Calculated properties

## Pd4S [P-421c], +3.6% strain applied along the [100] axis
r²SCAN+SOC results
volume: 15.1 Å³ per atom

## Au3Hf2Mg [P4/mmm]
r²SCAN+rVV10 results
volume: 18.4 Å³ per atom

## Cs2Au2HfSe3S [P1]
GGA-PBEsol results
volume: 29.0 Å³ per atom

## AlAu2F6Na [R-3]
HSE results
volume: 13.3 Å³ per atom